Computed values

Within r2SCAN+rVV10, the etch step (*Si)2(*SiH)GeH + HF(g) → (*Si)(*SiH)GeHF + *SiH (HF breaking the Ge-Si back bond) on Si₀.₅Ge₀.₅(100)-2×1 capped with one H per dimer atom (initial first coordination shell of one Ge: H at 1.54 Å and Si at 2.40, 2.41, 2.44 Å, in-plane cell area 1.22 nm²) (remark: one random arrangement of the alloy) is found to have a r(Ge-F) at the TS, bond formed of 2.08 angstrom, a r(Si-H) at the TS, bond formed of 1.85 angstrom, a r(F-H) at the TS, bond broken of 1.10 angstrom, a r(Ge-Si) at the TS, bond broken of 3.10 angstrom and an ω_imag at the TS, lower bound on its absolute value of 572 cm⁻¹.